DFT results

According to PET-MAD-S 1.6 (machine-learned potential), Hg2ZnS3 [Imm2] has a heat of formation of -0.48 eV per atom.
At the PW91 level, the (11-20) face of Zr₂NC [R-3m, no. 166] (4.9 Å film) shows an electron work function of 2.92 eV.
According to PET-OMat-S+D3(BJ) (machine-learned potential), the Te_Se⁰ defect (site 1 of 4) in Mo₄S₃Se₄Te [Pm, no. 6] (24-atom cell, from the pure elements) has an energy of formation of 0.82 eV.
At the r²SCAN level, the (110) face of CrTiN₂ [P4/mmm, no. 123] (6.2 Å film) shows a density of states within about 0.2 eV of the Fermi energy of 0.167 states/eV per atom, a degree of spin polarisation around E_F of -32.74 % and a maximum local spin moment of 3.057 μ_B.
According to r²SCAN, a neutral In interstitial in phi-AgIn2 [I4/mcm] (24-atom cell, Ag-rich) (remark: doubtful: it includes the strain energy of another functional's geometry) has an energy of formation of 0.59 eV.
At the GGA-PBEsol level, the (100) face of AgCa [Cmcm, no. 63] (4.0 Å film) shows an E_surf of 0.74 J/m^2.
At the GGA-PBEsol level, the (11-20) face of PdPtRb₄C₄ [P-3m1, no. 164] (8.0 Å film) shows an E_surf of 0.37 J/m^2.
According to GGA-PBEsol, the As_Se defect in ZnCd₂SeTe₂ [P3m1, no. 156] (1 in 4) has an energy of substitution of 1.72 eV.